Calculated properties

PBEsol run on GaAsP2, isolated sheet, +1.5% uniaxial strain along a shortest lattice vector finished: total energy per atom referenced to zero strain = 1.724 meV/atom, 2D uniaxial stress σ (positive in tension) = 1.078 N/m
GFN1-xTB (tight binding) run on Al2PAs in P-4m2, tetragonal, -2.4% biaxial strain in the (001) plane finished: total energy per atom referenced to zero strain = 7.772 meV/atom, direction-averaged in-plane stress σip (positive for tension) = -2.490 GPa
optB86b-vdW run on Sn3SiC4 in P-43m, cubic, -2.4% biaxial strain in the (001) plane finished: total energy per atom referenced to zero strain = 13.91 meV/atom, direction-averaged in-plane stress σip (positive for tension) = -6.500 GPa
PBE run on anatase TiO2 in I4_1/amd, tetragonal, +3% biaxial strain in the (001) plane, other dimensions held finished: total energy per atom referenced to zero strain = 27.75 meV/atom, direction-averaged in-plane stress σip (positive for tension) = 11.67 GPa
PBE+D3 run on In2GaP2As in Imm2, orthorhombic, +1.5% biaxial strain in the (001) plane, other dimensions held finished: total energy per atom referenced to zero strain = 4.936 meV/atom, direction-averaged in-plane stress σip (positive for tension) = 1.945 GPa
PET-OMat-S (machine-learned potential) run on umangite (Cu3Se2), +2.25% biaxial strain in the (001) plane, other dimensions held finished: total energy per atom referenced to zero strain = 8.795 meV/atom, direction-averaged in-plane stress σip (positive for tension) = 3.356 GPa
PBEsol run on Al8AsPSb6 in Amm2, orthorhombic, +5.4% shear strain between [001] and [100] finished: total energy per atom referenced to zero strain = 9.853 meV/atom, τ = 2.147 GPa
rigid-ion Morse (force field) run on kyanite (Al2SiO5) in P-1, triclinic, +3% uniaxial strain along [001], other dimensions held finished: total energy per atom referenced to zero strain = 8.669 meV/atom, uniaxial stress (+ tensile, − compressive) = 9.684 GPa
SevenNet-l3i5 (machine-learned potential) run on CrFeB2 in I4_1md, tetragonal, -1% uniaxial strain along [110] finished: total energy per atom referenced to zero strain = 1.021 meV/atom, uniaxial stress (+ tensile, − compressive) = -3.971 GPa
PET-MAD-S 1.6 (machine-learned potential) run on GeS, sheet, +1.2% biaxial strain in its plane finished: total energy per atom referenced to zero strain = 1.665 meV/atom, avg. in-plane σ2D (tension > 0) = 0.521 N/m
LDA run on TiSnS4 in P-3m1, trigonal, +0.8% biaxial strain in the (0001) plane finished: total energy per atom referenced to zero strain = 1.322 meV/atom, direction-averaged in-plane stress σip (positive for tension) = 1.324 GPa
PW91 run on zinc-blende GaN in F-43m, +2.4% biaxial strain in the (110) plane finished: total energy per atom referenced to zero strain = 16.16 meV/atom, direction-averaged in-plane stress σip (positive for tension) = 8.733 GPa